Relaxed structures from a DFT study of interstitial C near the interface of amorphous Al2O3 on amorphous InGaZn4O7

They can include metastable forms and reference structures, such as a clean host or a free molecule. Learned potentials proposed many of the starting structures, and made any amorphous part.

A periodic cell (Al52CGa11In11O155Zn44, charge +2), relaxed in r2SCAN:
274
Lattice="11 0 0 0 11 0 0 0 25.5228" pbc="T T T"
O 2.152 0.383 0.002
Al 3.606 1.364 0.098
O 8.55 7.761 0.114
Zn 0.496 1.319 0.243
O 5.554 3.903 0.207
Zn 3.028 4.414 0.191
Al 10.677 4.574 0.366
Zn 5.041 8.646 0.397
Ga 6.629 0.5 0.52
In 7.572 5.836 0.482
Zn 2.174 7.108 0.499
Zn 10.497 7.916 0.457
O 7.028 9.743 0.612
O 3.178 8.903 0.824
O 5.964 7.13 1.301
Zn 8.58 2.274 1.48
O 2.93 5.671 1.513
O 3.982 1.937 1.737
O 10.373 1.537 1.845
O 7.633 3.894 2.082
O 10.821 4.458 2.144
O 0.851 7.63 2.112
In 7.741 8.373 2.107
O 6.847 1.293 2.177
Zn 4.513 6.468 2.416
O 8.582 6.468 2.383
In 5.704 3.06 2.67
Zn 1.27 5.723 2.661
Zn 2.405 8.938 2.714
Zn 10.726 10.871 2.831
O 9.526 9.322 2.956
O 1.666 10.702 3.01
Ga 3.034 0.972 3.087
Zn 0.297 2.765 3.196
O 4.832 4.835 3.405
In 8.873 4.811 3.614
Zn 10.545 7.745 3.631
O 3.799 7.852 3.634
O 6.942 9.421 3.68
Zn 6.312 0.342 3.8
O 2.135 2.461 3.786
O 4.388 10.933 3.765
O 1.891 5.476 4.49
Zn 5.244 8.859 4.533
O 5.266 2.423 4.62
Ga 8.664 9.98 4.617
O 10.153 3.369 4.705
O 10.278 0.151 4.799
In 3.318 3.845 4.829
Zn 5.692 5.749 4.935
O 0.944 8.389 4.903
O 9.891 6.299 4.957
Zn 2.601 7.281 5.124
O 7.635 0.388 5.307
O 7.521 4.975 5.277
Zn 1.008 10.346 5.346
O 6.367 7.373 5.636
Zn 4.391 0.638 5.66
In 0.3 4.832 5.775
O 8.96 8.628 5.814
Zn 9.442 1.576 5.91
Ga 8.146 6.856 5.946
O 2.526 0.317 6.133
O 4.617 4.679 6.182
O 5.036 9.79 6.218
In 6.441 3.247 6.275
O 1.828 3.6 6.645
In 10.765 7.989 6.7
O 3.309 7.734 6.842
Zn 6.666 10.792 6.934
O 5.485 1.437 7.142
Zn 1.568 1.648 7.053
O 8.215 2.442 7.139
Zn 5.426 8.192 7.325
Zn 2.969 9.649 7.337
O 0.585 6.178 7.418
O 0.838 9.598 7.39
O 10.74 1.503 7.57
O 8.793 6.899 7.746
Zn 4.7 5.117 8.069
Zn 2.392 6.808 8.227
O 6.259 4.018 8.279
O 6.775 9.554 8.411
Zn 9.721 2.865 8.538
Ga 1.99 3.849 8.523
Zn 4.262 1.183 8.62
O 5.62 6.751 8.579
Zn 0.094 10.874 8.641
Zn 7.005 2.299 8.81
O 2.591 2.134 8.883
Zn 7.309 5.615 8.912
O 3.892 10.294 8.936
Zn 10.249 5.722 8.958
O 3.107 5.14 9.158
In 8.376 8.503 9.236
O 8.807 4.459 9.338
O 0.404 4.013 9.396
O 9.567 10.15 9.668
O 2.332 7.761 9.833
O 5.716 1.359 9.983
O 8.584 2.029 10.066
Zn 5.71 10.211 10.084
O 10.418 7.171 10.234
O 1.196 10.988 10.254
Zn 5.537 7.274 10.434
O 7.541 7.045 10.456
In 2.863 9.611 10.693
Ga 8.591 0.359 10.81
In 2.171 1.706 10.989
Ga 1.066 7.277 11.041
Ga 8.439 3.669 11.104
Zn 3.467 5.111 11.248
O 6.62 3.907 11.345
O 4.775 8.838 11.268
O 7.253 10.251 11.283
Ga 5.432 2.476 11.402
Zn 0.422 4.396 11.363
Zn 10.825 10.015 11.416
O 3.727 3.189 11.531
O 3.491 0.312 11.83
O 9.621 4.935 11.828
Zn 8.994 6.934 11.765
O 1.696 5.782 12.029
O 4.944 6.129 11.965
O 1.2 8.816 12.041
O 9.778 0.414 12.198
O 0.736 2.666 12.156
O 9.408 8.631 12.664
Zn 6.487 5.301 12.77
O 8.461 2.632 12.87
Zn 4.746 7.832 12.998
Zn 7.761 9.575 13.022
O 5.655 1.613 13.131
Ga 10.194 1.984 13.132
Al 4.134 0.528 13.427
O 8.017 6.214 13.62
Zn 0.026 8.579 13.685
Zn 9.683 5.261 13.781
O 3.007 7.53 13.86
Zn 4.319 3.27 14.024
Al 1.995 6.077 13.993
Ga 7.124 2.419 14.106
Zn 1.588 2.675 14.134
O 6.348 8.288 14.134
O 2.73 4.437 14.201
O 0.212 6.656 14.21
O 3.219 1.667 14.311
O 6.199 4.068 14.331
O 4.24 9.974 14.336
O 0.228 1.226 14.399
O 10.515 3.697 14.383
O 7.218 10.611 14.605
O 1.243 9.601 14.848
Al 2.869 8.909 14.93
Al 7.608 7.3 14.972
Al 5.795 9.734 15.254
Al 0.374 10.985 15.546
O 7.789 1.877 15.764
O 9.082 7.806 15.855
Al 8.131 0.171 15.972
Al 5.896 4.754 16.048
O 4.383 5.721 15.974
O 1.825 6.023 15.964
Al 0.171 6.707 16.038
O 9.719 10.416 15.968
O 4.593 3.261 16.145
Al 10.743 3.755 16.1
Al 2.963 4.457 16.094
O 1.49 3.261 16.236
O 6.934 6.334 16.285
O 5.329 0.151 16.557
O 10.085 5.401 16.57
O 3.215 8.403 16.58
O 6.375 8.883 16.716
O 7.362 4.12 17.015
Al 9.754 8.961 16.976
O 0.911 0.513 17.058
Al 4.83 1.784 17.075
O 0.346 8.175 17.085
O 9.847 2.829 17.236
Al 3.526 6.51 17.367
Al 1.615 1.988 17.489
Al 7.957 2.505 17.527
Al 8.479 5.408 17.459
O 7.73 0.017 17.731
Al 6.428 7.459 17.817
Al 1.943 8.65 17.811
O 3.282 1.536 17.921
O 3.067 4.755 17.872
Al 6.069 10.239 17.977
O 6.144 2.329 18.219
O 5.07 6.477 18.419
O 7.777 6.598 18.629
O 2.472 7.215 18.63
O 9.452 9.394 18.683
O 2.217 10.031 18.835
O 1.09 2.939 18.892
O 8.775 1.895 19.116
Al 10.189 3.061 19.076
O 9.164 4.568 19.058
O 5.946 8.803 19.089
Al 8.922 0.126 19.239
Al 3.315 0.347 19.231
O 5.071 0.116 19.334
Al 2.477 4.175 19.376
Al 5.691 3.081 19.715
O 3.908 3.148 20.032
O 1.167 5.28 20.056
Al 8.276 5.652 20.109
Al 5.172 5.968 20.089
Al 10.017 8.481 20.068
O 0.736 8.4 20.152
O 10.668 0.227 20.258
Al 2.053 6.968 20.331
O 6.437 4.673 20.359
Al 1.189 10.133 20.406
O 3.555 5.66 20.638
O 9.413 6.945 20.551
Al 5.007 8.682 20.588
O 7.731 10.805 20.566
O 2.435 0.437 20.785
Al 6.079 0.356 20.857
O 10.552 3.019 20.936
O 3.284 8.392 21
O 5.835 2.073 21.15
O 5.828 7.179 21.224
Al 0.648 4.314 21.388
O 9.496 9.167 21.647
Al 10.731 1.405 21.655
O 5.276 10.012 21.692
Al 4.13 2.689 21.806
O 2.279 3.696 22.04
O 8.258 5.526 22.045
O 1.825 6.672 22.149
Al 9.009 7.376 22.226
Al 8.387 10.477 22.23
O 0.943 10.065 22.371
O 9.248 1.083 22.535
Al 6.574 4.62 22.547
Al 3.327 5.4 22.499
Al 2.338 0.323 22.576
O 4.812 4.201 22.558
O 3.914 1.204 22.792
Al 2.922 8.122 22.766
O 1.053 1.621 22.945
O 10.851 4.824 22.902
O 6.825 0.333 23.022
O 7.782 3.357 23.046
O 7.592 7.995 23.01
Al 5.912 7.318 23.125
O 4.171 6.907 23.198
Al 9.131 4.528 23.281
O 10.413 7.498 23.32
Al 10.616 9.329 23.409
Al 5.045 10.621 23.404
Al 7.893 1.672 23.521
O 3.234 9.886 23.519
Al 1.677 3.218 23.745
Al 0.838 6.384 23.672
O 8.964 9.965 23.908
O 2.25 5.082 24.035
O 6.519 5.784 23.958
O 5.737 8.915 24.136
O 1.913 7.891 24.269
Al 7.682 8.942 24.568
O 3.12 2.806 24.778
C 5.702 3.207 24.832
Al 2.105 9.621 25.041
O 5.012 0.405 25.133
O 0.488 3.184 25.143
O 9.091 4.661 25.067
O 0.282 9.578 25.124
O 7.918 1.591 25.272
O 0.336 6.138 25.439

A periodic cell (Al52CGa11In11O155Zn44, charge +2), relaxed in r2SCAN:
274
Lattice="11 0 0 0 11 0 0 0 25.5228" pbc="T T T"
Zn 3.44 4.428 0.11
O 5.386 3.824 0.216
O 8.487 7.869 0.203
Zn 0.79 1.485 0.365
Zn 2.146 7.043 0.448
Zn 5.013 8.523 0.359
Al 10.582 4.662 0.458
Zn 10.455 7.936 0.538
In 7.546 5.91 0.678
O 3.165 8.897 0.738
O 6.781 9.812 0.661
Ga 5.849 0.374 0.935
O 4.178 1.348 1.348
O 5.962 7.19 1.439
O 2.945 5.672 1.475
Zn 8.653 2.254 1.758
O 6.887 1.401 2.049
O 10.499 1.596 1.959
O 7.828 3.971 2.132
O 0.851 7.644 2.143
In 7.696 8.528 2.142
O 10.805 4.557 2.236
In 5.789 3.311 2.298
Zn 4.414 6.56 2.435
O 8.596 6.628 2.53
Zn 2.357 8.947 2.624
Zn 1.336 5.752 2.66
O 1.725 10.77 2.662
Ga 3.135 0.935 2.867
O 9.534 9.412 2.945
Zn 10.811 10.886 2.873
Zn 0.415 2.834 3.232
O 4.872 4.923 3.337
O 2.349 2.527 3.508
Zn 10.503 7.786 3.627
O 3.777 7.985 3.627
In 8.993 4.898 3.679
O 6.941 9.674 3.672
O 4.444 0.058 3.796
Zn 6.357 0.716 3.926
O 5.605 2.574 4.326
O 1.987 5.496 4.488
Zn 5.274 8.987 4.47
Ga 8.657 10.063 4.608
O 10.259 3.377 4.75
In 3.44 3.869 4.695
O 10.309 0.19 4.814
Zn 5.757 5.786 4.857
O 0.929 8.432 4.911
O 10.011 6.325 5.022
Zn 2.608 7.365 5.107
O 7.596 5.082 5.3
O 7.714 0.49 5.381
Zn 0.891 10.315 5.519
O 6.348 7.439 5.565
Zn 4.273 0.549 5.679
O 8.961 8.642 5.726
In 0.414 4.847 5.792
Zn 9.484 1.632 5.939
Ga 8.118 6.916 5.935
O 4.695 4.663 6.102
O 2.443 0.268 6.183
In 6.498 3.277 6.204
O 5.067 9.812 6.212
O 1.911 3.586 6.635
In 10.726 7.924 6.689
O 3.3 7.765 6.85
Zn 6.649 10.861 6.928
O 5.393 1.51 6.979
Zn 1.591 1.67 7.107
O 8.242 2.507 7.161
Zn 5.408 8.218 7.282
Zn 2.894 9.63 7.421
O 0.624 6.161 7.462
O 0.768 9.536 7.461
O 10.754 1.507 7.599
O 8.818 6.979 7.726
Zn 4.727 5.151 7.987
O 6.287 4.068 8.225
Zn 2.402 6.82 8.239
O 6.777 9.626 8.406
Ga 2.033 3.869 8.519
O 5.645 6.787 8.534
Zn 4.303 1.23 8.571
Zn 9.772 2.894 8.569
Zn 0.077 10.88 8.678
Zn 7.071 2.407 8.824
O 2.62 2.152 8.894
Zn 7.331 5.644 8.9
O 3.89 10.347 8.927
Zn 10.289 5.735 8.989
O 3.163 5.157 9.13
In 8.364 8.554 9.22
O 8.831 4.495 9.345
O 0.448 4.017 9.41
O 9.558 10.176 9.707
O 2.371 7.775 9.846
O 5.753 1.419 9.919
O 8.626 2.069 10.09
Zn 5.717 10.253 10.076
O 10.455 7.186 10.248
O 1.199 0.003 10.274
O 7.555 7.078 10.433
Zn 5.544 7.295 10.401
In 2.874 9.638 10.696
Ga 8.595 0.398 10.839
In 2.186 1.727 10.992
Ga 8.465 3.703 11.128
Ga 1.099 7.296 11.056
Zn 3.493 5.132 11.227
O 4.789 8.859 11.241
O 6.638 3.929 11.325
O 7.237 10.313 11.302
Ga 5.449 2.494 11.379
Zn 0.453 4.415 11.387
Zn 10.823 10.021 11.447
O 3.747 3.213 11.523
Zn 9.01 6.955 11.748
O 3.544 0.344 11.788
O 9.651 4.966 11.839
O 4.962 6.157 11.94
O 1.73 5.799 12.041
O 1.225 8.834 12.054
O 9.785 0.435 12.225
O 0.747 2.676 12.16
O 9.43 8.649 12.652
Zn 6.491 5.319 12.761
O 8.472 2.669 12.88
Zn 4.742 7.857 12.975
Zn 7.765 9.573 13.013
O 5.674 1.626 13.103
Ga 10.202 2.01 13.146
Al 4.155 0.545 13.401
O 8.021 6.232 13.609
Zn 0.035 8.577 13.701
Zn 9.695 5.304 13.8
O 3.033 7.54 13.891
Zn 4.314 3.282 14.008
Al 2.031 6.085 14.02
Ga 7.122 2.436 14.102
Zn 1.592 2.697 14.146
O 6.348 8.307 14.093
O 2.731 4.443 14.233
O 3.216 1.678 14.261
O 6.18 4.079 14.313
O 0.257 6.667 14.256
O 4.238 9.989 14.306
O 0.224 1.269 14.432
O 10.539 3.735 14.378
O 7.217 10.618 14.589
O 1.25 9.631 14.826
Al 2.871 8.938 14.94
Al 7.58 7.311 14.964
Al 5.789 9.748 15.224
Al 0.385 0.001 15.548
O 7.792 1.88 15.75
O 9.033 7.839 15.841
Al 8.138 0.175 15.949
Al 5.894 4.756 16.039
O 4.372 5.702 16.019
O 1.872 6.022 16.034
O 9.73 10.433 15.952
O 4.579 3.241 16.136
Al 10.75 3.768 16.098
Al 2.991 4.42 16.141
Al 0.226 6.699 16.084
O 1.493 3.262 16.263
O 6.883 6.343 16.254
O 5.305 0.165 16.527
O 10.094 5.419 16.574
O 3.191 8.453 16.601
O 6.308 8.871 16.68
Al 9.748 8.967 16.948
O 7.372 4.124 16.957
O 0.945 0.496 17.065
Al 4.815 1.781 17.097
O 0.348 8.203 17.065
O 9.855 2.828 17.219
Al 3.467 6.505 17.378
Al 1.609 1.987 17.518
Al 7.935 2.519 17.512
Al 8.469 5.414 17.465
O 7.716 10.977 17.69
Al 6.384 7.454 17.798
Al 1.932 8.704 17.837
O 3.099 4.705 17.94
Al 6.039 10.234 17.925
O 3.273 1.555 17.968
O 6.139 2.321 18.213
O 4.977 6.571 18.459
O 7.722 6.587 18.598
O 2.379 7.205 18.613
O 9.488 9.398 18.654
O 1.092 2.928 18.933
O 2.22 10.053 18.92
Al 10.163 3.079 19.041
O 9.125 4.564 19.02
O 8.771 1.864 19.077
O 5.944 8.832 19.063
Al 8.919 0.094 19.183
O 5.055 0.153 19.301
Al 3.292 0.404 19.327
Al 2.478 4.177 19.455
Al 5.739 3.007 19.773
O 6.432 4.616 20.082
O 1.113 5.291 20.057
Al 8.169 5.58 20.118
Al 5.17 5.853 20.057
Al 9.979 8.468 20.058
O 3.959 2.94 20.198
O 0.706 8.409 20.195
O 10.672 0.236 20.261
Al 1.955 6.974 20.313
O 9.334 6.937 20.469
Al 4.981 8.536 20.506
Al 1.168 10.148 20.476
O 7.748 10.644 20.476
O 3.565 5.452 20.648
Al 6.101 0.167 20.747
O 2.434 0.432 20.914
O 10.449 3.089 20.876
O 3.273 8.241 20.946
O 6.254 1.949 21.112
O 5.834 7.087 21.173
Al 0.51 4.372 21.395
Al 10.628 1.482 21.579
O 5.21 9.902 21.59
O 9.512 9.129 21.656
Al 3.709 2.786 21.956
O 8.398 5.448 22.031
O 2.142 3.739 22.064
O 1.799 6.598 22.133
O 9.017 1.191 22.235
Al 9.014 7.232 22.187
Al 8.397 10.437 22.185
O 0.897 10.05 22.446
Al 7.4 1.845 22.465
Al 3.246 5.38 22.533
Al 2.153 0.362 22.741
Al 2.959 8.054 22.722
O 6.791 0.205 22.859
O 0.849 1.716 22.9
O 4.612 4.045 22.886
O 3.657 1.376 23.011
O 10.816 4.66 23.034
O 7.624 7.854 23.023
Al 5.975 7.131 23.057
O 4.197 6.817 23.156
O 10.407 7.419 23.278
Al 5.125 10.329 23.336
Al 8.923 4.515 23.395
Al 10.562 9.241 23.401
O 3.301 9.771 23.415
O 7.458 3.289 23.464
Al 0.815 6.368 23.705
Al 1.361 3.381 23.836
O 8.909 9.923 23.858
Al 5.94 4.173 24.073
O 2.211 5.111 24.096
O 5.769 8.773 24.099
O 6.482 5.819 24.236
O 1.931 7.831 24.21
Al 7.629 8.91 24.539
O 9.667 1.06 24.722
O 5.089 0.404 24.793
Al 2.07 9.53 24.927
O 2.093 0.333 25.007
Al 3.599 1.344 25.009
O 2.684 2.806 25
O 9 4.792 25.15
O 0.253 9.448 25.107
O 0.23 3.229 25.242
C 8.89 1.585 25.337
O 0.285 6.187 25.476

A periodic cell (Al52CGa11In11O155Zn44, charge +1, net moment 1 μB), relaxed in r2SCAN:
274
Lattice="11 0 0 0 11 0 0 0 25.5228" pbc="T T T"
Al 3.584 1.376 0.009
Zn 3.502 4.376 0.074
Zn 0.456 1.35 0.218
O 5.497 3.941 0.195
O 8.545 7.772 0.161
Ga 6.702 0.498 0.31
Al 10.662 4.618 0.447
Zn 2.226 7.032 0.427
Zn 5.056 8.667 0.366
Zn 10.493 7.927 0.477
O 6.88 9.692 0.563
In 7.53 5.824 0.677
O 3.175 8.887 0.771
O 2.961 5.616 1.443
O 5.967 7.199 1.398
O 3.92 1.918 1.66
O 6.889 1.37 1.946
Zn 8.657 2.236 1.894
O 10.449 1.593 2.005
O 7.771 3.936 2.149
O 0.872 7.646 2.11
In 7.722 8.469 2.111
O 10.816 4.54 2.236
In 5.684 3.21 2.269
Zn 4.452 6.518 2.39
O 8.578 6.578 2.521
Zn 1.351 5.744 2.624
Zn 2.395 8.944 2.646
Zn 10.776 10.873 2.866
Ga 3.057 0.991 3.035
O 9.541 9.365 2.954
O 1.706 10.714 2.993
Zn 0.376 2.834 3.257
O 4.846 4.883 3.345
Zn 10.535 7.753 3.595
O 3.799 7.928 3.62
O 6.951 9.624 3.632
In 8.954 4.874 3.675
O 4.422 0.031 3.789
Zn 6.336 0.636 3.783
O 2.202 2.468 3.831
O 5.649 2.506 4.324
Zn 5.281 8.962 4.444
O 1.946 5.51 4.481
Ga 8.65 10.033 4.603
In 3.397 3.904 4.718
O 10.299 0.159 4.827
O 10.204 3.391 4.769
Zn 5.759 5.755 4.837
O 0.938 8.408 4.899
O 9.973 6.346 5.015
Zn 2.621 7.348 5.099
O 7.689 0.47 5.325
O 7.588 5.057 5.316
Zn 0.991 10.331 5.37
O 6.349 7.41 5.552
Zn 4.322 0.548 5.667
In 0.376 4.861 5.789
O 8.926 8.659 5.791
Zn 9.466 1.589 5.931
Ga 8.122 6.899 5.931
O 4.693 4.643 6.104
O 2.481 0.276 6.192
In 6.5 3.237 6.171
O 5.078 9.786 6.193
O 1.875 3.623 6.662
In 10.737 7.965 6.659
O 3.298 7.753 6.849
Zn 6.666 10.834 6.891
O 5.41 1.487 7.007
Zn 1.579 1.69 7.038
O 8.23 2.459 7.159
Zn 5.395 8.189 7.256
O 0.794 9.551 7.435
Zn 2.885 9.63 7.405
O 0.601 6.189 7.452
O 10.76 1.518 7.593
O 8.789 6.938 7.735
Zn 4.728 5.125 7.987
O 6.296 4.051 8.206
Zn 2.39 6.813 8.234
O 6.778 9.629 8.4
Zn 9.746 2.887 8.546
Ga 2.019 3.862 8.533
O 5.636 6.775 8.528
Zn 4.279 1.21 8.561
Zn 0.086 10.88 8.646
Zn 7.035 2.367 8.797
O 2.608 2.145 8.895
Zn 7.335 5.638 8.859
O 3.887 10.326 8.925
Zn 10.279 5.739 8.973
O 3.162 5.149 9.133
In 8.358 8.54 9.187
O 8.829 4.485 9.338
O 0.439 4.028 9.422
O 9.559 10.162 9.685
O 5.728 1.405 9.925
O 2.371 7.756 9.853
O 8.604 2.057 10.074
Zn 5.716 10.242 10.059
O 10.452 7.173 10.257
O 1.195 10.989 10.26
O 7.552 7.078 10.425
Zn 5.544 7.287 10.391
In 2.872 9.627 10.688
Ga 8.593 0.385 10.816
In 2.174 1.716 10.982
Ga 8.452 3.69 11.106
Ga 1.097 7.283 11.059
Zn 3.488 5.124 11.218
O 4.788 8.851 11.239
O 6.627 3.915 11.33
O 7.228 10.32 11.303
Ga 5.437 2.482 11.379
Zn 0.438 4.408 11.386
Zn 10.817 10.002 11.416
O 3.737 3.204 11.534
Zn 9.001 6.953 11.74
O 3.517 0.331 11.803
O 9.633 4.95 11.835
O 4.958 6.149 11.937
O 1.724 5.786 12.044
O 1.217 8.827 12.053
O 9.788 0.424 12.2
O 0.742 2.667 12.164
O 9.421 8.646 12.655
Zn 6.486 5.309 12.757
O 8.464 2.649 12.873
Zn 4.743 7.85 12.969
Zn 7.761 9.579 13.007
O 5.657 1.621 13.112
Ga 10.193 1.991 13.134
Al 4.139 0.538 13.41
O 8.013 6.229 13.603
Zn 0.03 8.582 13.694
Zn 9.679 5.286 13.789
O 3.026 7.531 13.877
Zn 4.31 3.274 14.007
Al 2.019 6.075 14.012
Ga 7.119 2.427 14.1
Zn 1.581 2.683 14.141
O 6.348 8.313 14.092
O 2.724 4.432 14.224
O 0.239 6.663 14.235
O 3.206 1.669 14.28
O 6.184 4.074 14.314
O 4.234 9.982 14.318
O 0.207 1.251 14.428
O 10.521 3.723 14.382
O 7.219 10.627 14.59
O 1.249 9.621 14.843
Al 2.87 8.92 14.938
Al 7.577 7.306 14.96
Al 5.795 9.749 15.225
Al 0.375 10.994 15.559
O 7.797 1.883 15.752
O 9.04 7.817 15.839
Al 8.135 0.176 15.959
Al 5.893 4.762 16.037
O 4.356 5.693 16.005
O 1.847 6.013 16.009
O 9.72 10.417 15.964
O 4.584 3.244 16.131
Al 10.742 3.761 16.1
Al 2.977 4.422 16.129
Al 0.201 6.696 16.059
O 6.845 6.356 16.236
O 1.484 3.262 16.252
O 5.306 0.164 16.531
O 10.097 5.41 16.58
O 3.194 8.41 16.59
O 6.345 8.887 16.683
O 7.387 4.138 16.966
Al 9.731 8.951 16.963
O 0.916 0.521 17.071
Al 4.822 1.789 17.091
O 0.333 8.184 17.065
O 9.851 2.837 17.24
Al 3.485 6.488 17.385
Al 1.602 2.003 17.516
Al 7.94 2.518 17.515
Al 8.506 5.393 17.5
O 7.711 0.006 17.705
Al 6.392 7.45 17.786
Al 1.924 8.647 17.816
O 3.269 1.558 17.938
O 3.085 4.703 17.929
Al 6.044 10.239 17.933
O 6.145 2.339 18.202
O 5 6.542 18.44
O 7.746 6.594 18.579
O 2.394 7.181 18.625
O 9.451 9.4 18.662
O 1.097 2.939 18.931
O 2.216 10.014 18.853
O 8.76 1.883 19.098
Al 10.175 3.07 19.074
O 9.158 4.577 19.065
O 5.905 8.83 19.054
Al 8.904 0.109 19.213
Al 3.282 0.367 19.248
O 5.048 0.168 19.291
Al 2.501 4.18 19.465
Al 5.776 3.055 19.757
O 6.461 4.665 20.088
O 1.124 5.273 20.093
Al 8.177 5.602 20.139
Al 5.181 5.891 20.068
Al 9.95 8.507 20.088
O 10.643 0.22 20.226
O 4.004 3.016 20.174
O 0.679 8.391 20.159
Al 1.966 6.966 20.33
Al 1.146 10.13 20.401
O 9.267 7.001 20.494
Al 4.969 8.588 20.534
O 7.713 10.656 20.508
O 3.562 5.52 20.641
Al 6.064 0.225 20.761
O 2.364 0.451 20.774
O 10.5 3.029 20.912
O 3.247 8.306 20.97
O 6.322 2 21.08
O 5.821 7.133 21.178
Al 0.554 4.322 21.426
Al 10.678 1.414 21.614
O 5.205 9.947 21.611
O 9.525 9.185 21.7
Al 3.828 2.778 21.949
O 2.207 3.699 22.05
O 8.457 5.45 22.056
O 1.806 6.623 22.149
Al 9.015 7.22 22.228
Al 8.347 10.446 22.223
O 9.048 1.164 22.254
O 0.917 10.065 22.359
Al 7.45 1.89 22.46
Al 3.284 5.407 22.526
Al 2.28 0.335 22.572
O 3.927 1.172 22.66
O 4.688 4.109 22.808
Al 2.93 8.101 22.751
O 6.759 0.302 22.915
O 0.965 1.639 22.931
O 10.854 4.655 23.044
O 7.622 7.921 22.995
Al 5.946 7.231 23.066
O 4.183 6.871 23.16
O 10.425 7.446 23.288
Al 5.013 10.569 23.332
O 7.481 3.338 23.432
Al 8.978 4.486 23.411
Al 10.584 9.282 23.36
O 3.213 9.878 23.473
Al 0.834 6.359 23.71
Al 1.542 3.327 23.835
O 8.892 9.978 23.91
Al 5.984 4.24 24.024
O 5.722 8.878 24.044
O 2.269 5.11 24.079
O 6.516 5.891 24.189
O 1.919 7.878 24.237
O 3.044 2.753 24.642
Al 7.638 8.86 24.557
O 9.469 1.514 24.892
O 5.02 0.454 25.01
Al 2.074 9.606 25.011
O 0.249 9.538 25.069
O 9.061 4.713 25.171
C 8.674 0.744 25.348
O 0.524 3.249 25.309
O 2.117 0.369 25.465
O 0.325 6.168 25.467
